| formula | symmetry | case | functional | remark | result |
|---|---|---|---|---|---|
| Sn₃S₅Te | P3m1 | - | optB88-vdW | - | DOS near EF (about ±0.2 eV) 0.215 states/eV per atom |
| CrGa₂S₄ | P3̄m1 | - | r2SCAN | - | DOS near EF (about ±0.2 eV) 0.507 states/eV per atom; DOS spin polarization near EF 78.12 %; maximum site-projected spin moment 3.640 μB |
| WFe4 | I4/mmm | - | HSE06 | - | net spin moment 2.08 Bohr magnetons per atom |
| TaZr₃CN₃ | Pmm2 | keeping the HfZr₃CN₃ lattice | HSE03 | doubtful: the k-mesh, or the interpolation on it, may be too coarse | DOS near EF (about ±0.2 eV) 0.270 states/eV per atom |
| SnPb₄SeTe₄ | C2/m | -1% uniaxial deformation along [001] | r2SCAN | - | volume per atom 33.1 Å³ per atom |
| Cu₂ZnPbS₂Se₂ | Fmm2 | keeping the Cu₂ZnGeS₂Se₂ lattice | PBEsol | - | DOS near EF (about ±0.2 eV) 0.214 states/eV per atom |
| Sc₂Ru₄BCSi₂ | Amm2 | - | PET-OMat-S (machine-learned potential) | - | G_Hill 61.92 GPa; Young's modulus E in the Hill approximation 167.8 GPa; polycrystalline Poisson's ratio ν (Hill average) 0.355; vL (polycrystal) 6.249 km/s; polycrystalline transverse sound velocity 2.966 km/s; Debye temperature (elastic) 417.0 K |
| Sr₂YLaIr | P4/mmm | - | r²SCAN-L | - | volume per atom 39.0 Å³ per atom |